{"compound": "monoclinic NaScSiS4", "space_group": "P21/m", "method": "DFT-r2SCAN", "average Na Bader charge [e]": 0.89, "average Sc Bader charge [e]": 1.89, "average Si Bader charge [e]": 2.73, "average S Bader charge [e]": -1.38}
{"compound": "tetragonal (H5O2)2(SeO4)", "space_group": "P-421c", "method": "r2SCAN+rVV10", "energy above the convex hull [meV per atom]": 1, "E_coh [eV/atom]": 3.55, "ρ_calc [g cm⁻³]": 2.02}
{"compound": "hexagonal Hf3Co2RhAl3", "space_group": "P-62m", "method": "DFT-r2SCAN", "remark": "metallic, and in good metals electrons carry most of the heat", "B/G": 2.23, "longitudinal sound velocity [km s⁻¹]": 5.01, "S-wave velocity VS [km s⁻¹]": 2.65, "average sound speed v_avg [km s⁻¹]": 2.97, "characteristic Debye temperature Θ [K]": 351, "κL,min [W/mK]": 0.91}
{"compound": "Pb3Zr2TiO9", "space_group": "Cm", "method": "DFT-HSE06", "theoretical VBM–CBM gap [eV]": 3.78}
{"compound": "Sc4FeCo", "space_group": "P4/mmm", "method": "DFT-r2SCAN", "bulk resistivity times mean free path along the axis where the product is largest [×10⁻¹⁶ Ω m²]": 28.2, "charge-current spin polarization Pj [%]": 76}
{"compound": "monoclinic SrMg9Ga3", "space_group": "C2/m", "method": "DFT-r2SCAN", "heat of formation [eV/atom]": -0.15}
{"compound": "orthorhombic Cu2CdSnTe2Se2", "space_group": "Fmm2", "method": "r2SCAN+rVV10", "B/G": 2.76, "longitudinal sound velocity [km s⁻¹]": 3.75, "S-wave velocity VS [km s⁻¹]": 1.86, "average sound speed v_avg [km s⁻¹]": 2.08, "characteristic Debye temperature Θ [K]": 207, "κL,min [W/mK]": 0.46}
{"compound": "tetragonal Ta4Nb4Au", "space_group": "I4/mmm", "method": "DFT-r2SCAN", "average volume per atom [Å3/atom]": 17.9}
{"compound": "monoclinic Ba2Pt6SnP", "space_group": "C2/m", "method": "DFT-r2SCAN", "zz component of the Ba electric-field-gradient tensor in its principal axis system [×10²¹ V/m²]": 4.42, "Ba quadrupolar asymmetry parameter ηQ": 0.99, "magnitude of e²qQ/h at the Ba site [MHz]": 25.2, "highest zero-field quadrupole resonance frequency of the Ba nuclei [MHz]": 14.5, "zz component of the Sn electric-field-gradient tensor in its principal axis system [×10²¹ V/m²]": -13.5, "Sn quadrupolar asymmetry parameter ηQ": 0.05}
{"compound": "NaCaAlSi2O7", "space_group": "Cmm2", "method": "DFT-r2SCAN", "heat of formation [eV/atom]": -3.10}
{"compound": "orthorhombic AgPd2(PO4)2", "space_group": "Fddd", "method": "DFT-r2SCAN", "electron occupation of the 2p subshell per oxygen atom": 5.0, "normalized first moment of the occupied O 2p projected density of states about EF [eV]": -4.29}
{"compound": "monoclinic NiCu2Au2", "space_group": "C2/m", "method": "DFT-r2SCAN", "heat of formation [eV/atom]": 0.03}
{"compound": "hexagonal BaTiO3", "space_group": "P63/mmc", "method": "DFT-r2SCAN", "electron occupation of the 5p subshell per barium atom": 5.9, "centroid of the occupied Ba 5p PDOS (E_VBM = 0) [eV]": -10.59, "electron occupation of the 3d subshell per titanium atom": 2.0, "centroid of the occupied Ti 3d PDOS (E_VBM = 0) [eV]": -3.15, "electron occupation of the 2p subshell per oxygen atom": 5.1, "centroid of the occupied O 2p PDOS (E_VBM = 0) [eV]": -2.13}
{"compound": "Y2PdAu3Ga4", "space_group": "P-4m2", "method": "DFT-r2SCAN", "CIE L*": 79, "a* (CIELAB colour)": 2, "CIELAB b*": 11, "metric chroma C*ab": 11}
{"compound": "triclinic Tb5V2O12", "space_group": "P-1", "method": "r2SCAN+U", "n-type DOS effective mass [mₑ]": 24, "Nc at room temperature [cm⁻³]": 3e+21, "splitting between the lowest CB and the next like-spin CB [eV]": 0.31, "effective mass (holes) [mₑ]": 9.7, "effective hole mass for density of states calculations [mₑ]": 11, "effective density of states in the valence band at room temperature [cm⁻³]": 9.8e+20}
{"compound": "orthorhombic NdCoSi2", "space_group": "Cmcm", "method": "DFT-r2SCAN", "imaginary part of the interband dielectric function at 3 eV": 13, "imaginary part of the interband dielectric function at 5 eV": 11}